## CCNH_ads on platinum (111)
rev-vdW-DF2 results
shortest bond from adsorbate C to surface Pt: 1.98 Å
C-C bond length within the adsorbate: 1.40 Å
C-N bond length within the adsorbate: 1.24 Å
N-H bond length within the adsorbate: 1.02 Å